Within N12, monoclinic Hg1 Sc2 Se2 Te2 (C2, no. 5) ((001) biaxial strain, ε = -1.5%) is found to have a volume of 32.4 Å³ per atom.
tetragonal beryllium chloride (I4̄2d, no. 122) was studied in WC, where its theoretical smallest direct gap equals 6.438 eV.
Within GGA-PBEsol, Zr2Rh3Si (R-3m) (remark: without LO-TO splitting) is found to have a top optical phonon of 408 cm⁻¹.
Within WC, trigonal C4 Hf1 Nb1 Si2 (P3m1, no. 156) is found to have a density of states within about 0.2 eV of the Fermi level of 0.376 states/eV per atom.
tetragonal Ba1 Cd1 In3 (I4̄m2, no. 119) (+2% strain along the [100] axis, no transverse cell relaxation) was studied in r2SCAN meta-GGA (remark: without LO-TO splitting), where its top optical phonon equals 151 cm⁻¹.
Within r2SCAN meta-GGA, Ru2IrNi (Pmm2) is found to have an electron-phonon coupling constant λ of 0.550 and an electrons' mean free path at 300 K of 3.723 nm.
Within PET-OMat-S (machine-learned potential), tetragonal ordered PtNiGe₀.₅Si₀.₅ (P4mm, no. 99) is found to have a bulk modulus of 193 GPa.
Within HISS, tetragonal Pd1 Pt1 Ti2 (P4/mmm, no. 123) is found to have a density of states within about 0.2 eV of the Fermi level of 0.804 states/eV per atom and a mean Fermi velocity of 4.552 10⁵ m/s.
Within GGA-PBEsol, cubic C1 Ni3 Pd1 (Pm3̄m, no. 221) is found to have a density of states within about 0.2 eV of the Fermi level of 1.249 states/eV per atom.
Cs2Li4Br5Cl (I-42m) (+1.2% shear strain between [100] and [001]) was studied in CAM-B3LYP, where its theoretical smallest direct gap equals 8.864 eV.
orthorhombic Mn1 Ni1 O2 (Cmmm, no. 65) was studied in HSE06 hybrid DFT (remark: doubtful), where its theoretical band gap equals 1.09 eV.
hexagonal C2 Si1 Ti1 (P6₃mc, no. 186) was studied in LAK, where its theoretical smallest direct gap equals 1.380 eV.